Calculations on CaSc<sub>2</sub>O<sub>4</sub> (calcium scandium oxide) [No. 227] with r²SCAN+U yield a shear modulus μ of 52 GPa and a Young's modulus of elasticity of 139 GPa.